DFT results

| crystal | case | method | bilayer binding energy [J m-2] |
|---|---|---|---|
| Sb2SSeTe | atomically thin sheet, bilayer, one layer rotated by 180°, Te directly above Sb | PET-OMAD-S+D3(BJ) (machine-learned potential) | 0.639 |
| BiSbSe3 | atomically thin sheet, bilayer, one layer rotated by 180°, Se directly above Bi | SevenNet-l3i5+D3(BJ) (machine-learned potential) | 0.359 |
| MoSe2 | atomically thin sheet, bilayer, 180° twist, Se above a hollow site | DFT-LDA | 0.169 |
| ordered InTe0.5Se0.5 | atomically thin sheet, bilayer, one layer rotated by 180°, Se directly above Te | SevenNet-l3i5+D3(BJ) (machine-learned potential) | 0.162 |
| AsSbSe2Te | atomically thin sheet, two monolayers in the same orientation, selenium above selenium | PET-MAD-S 1.6+D3(BJ) (machine-learned potential) | 0.202 |
| InSe | atomically thin sheet, bilayer, one layer rotated by 180°, Se directly above In | DFT-LDA | 0.159 |
| CuI | sheet, two layers, parallel, I over Cu | PET-MAD-S 1.6+D3(BJ) (machine-learned potential) | 0.294 |
| ordered In0.5Ga0.5Se | atomically thin sheet, bilayer, 180° twist, Se above a hollow site | PBE+D3(BJ) | 0.300 |